With GLLB-SC, we obtain for Hf3PtS8 (P2/m) a theoretical energy gap of 1.56 eV.
With PBE+D3(BJ), we obtain for K2CaH2Cl2 (P4/mmm) a theoretical energy gap of 3.48 eV.
With PBE, we obtain for Ba2TiSnO6 (P4/mmm) (-2.4% biaxial strain in the (100) plane, other dimensions held) (remark: doubtful) a theoretical energy gap of 1.94 eV.
With HSE06@PBE, we obtain for LuGa2AlO6 (Cm) a theoretical energy gap of 4.57 eV.
With PBEsol0, we obtain for Sr2TiSnO6 (P4/mmm) a theoretical energy gap of 4.12 eV.
Calculations on anatase titania with PBEsol yield a theoretical energy gap of 2.08 eV. As measured, TiO2 (I41/amd) has a band gap of 3.2 eV (anatase, bulk).
Calculations on copper sulphate (F-43m) with HSE06 yield a theoretical energy gap of 0.00 eV.
With PBE, we obtain for LuAl3 (Pm-3m) (at the lattice parameters of ScAl3) a theoretical energy gap of 0.00 eV. In the lab, unstrained LuAl3 (Pm-3m) shows a band gap of 0 eV (a metal, no gap).